compound; case; method; remark; stable charge with the Fermi level at the VBM of GaAs [e]; stable charge with the Fermi level at the CBM of GaAs [e]
As-vacancy defect close to the Al2O3-on-GaAs(001) interface (GaAs termination: Ga); 7.6 Å into the GaAs from interface 1, the upper cation-terminated (001) face of GaAs against Al2O3, at a site bonded to 4 Ga; DFT-HSE06; "one site in one model; shallow levels aren't counted; the defect moves or rebonds away from this site"; 1; -3
oxygen vacancy near the HfO2/GaAs(110) interface; 4.2 Å into the amorphous HfO2 from interface 1, the upper (110) face of GaAs against HfO2, at a site bonded to 4 Hf; TASK; "one site in one model; shallow levels aren't counted; the defect moves or rebonds away from this site; includes a wider rearrangement of the stack; a lower structure may be missing"; 2; -1